First-principles data

PBEsol run on α-cristobalite SiO2(101) with a single-silanol density of 4.9 nm⁻², band of the O-H stretch of weakly hydrogen-bonded OH bonded to Si (the higher in wavenumber of 2 such; 2 modes per cell) at the reacting site before the step O-SiMe3* + ZrCl4 → O-ZrCl3* + SiMe3Cl (earlier: SiMe3(NMe2) binds at O-H and loses NMe2 as HNMe2), cell covering 1.6 square nanometres finished: mean bond length ⟨r⟩ of the stretching bonds = 0.980 Å